First-principles data

transition-state theory on r2SCAN+rVV10 (no better than guessing on published processes) predicts that the initial uptake of HfCl4 after the inhibitor acetic acid (100 Pa; a full layer wherever it stays) on clean Mo(110) vs. amorphous SiO$_{2}$ with 4.1 OH/nm² (precursor partial pressure 10 Pa) (remark: this method missed its lab check on sticking probabilities; first steps on ideal surfaces, not a film's selectivity; one patch of a glass that a learned potential made; the limits are for a further step that takes 1 s or no time; the slab has a lower form; this approach missed its lab check on selectivity; uptake on SiO2 may be too low) has a lower limit of log10 of the uptake rate on Mo(110) over that on SiO2 (150 °C) of 0.0 and a upper limit of log10 of the uptake rate on Mo(110) over that on SiO2 (150 °C) of 2.5.